{"compound": "(101) surface of α-cristobalite SiO₂ with 4.9 Q³ silanols/nm²", "system": "band of the rock of CH2 bonded to C and Mo (mixed with the rock of CH3 bonded to C; one mode per cell) at the reacting site after the step O-MoCl4* + BEt3 → O-MoEtCl3* + BEt2Cl (earlier: MoCl5 binds at O-H and loses Cl as HCl), computational cell 1.6 nm² in area", "method": "r2SCAN+rVV10", "remark": "such values missed their lab check in r2SCAN+rVV10; the product may have lower forms", "harmonic frequency [cm^-1]": 773, "harmonic wavenumber with deuterium substituted for hydrogen [cm^-1]": 568}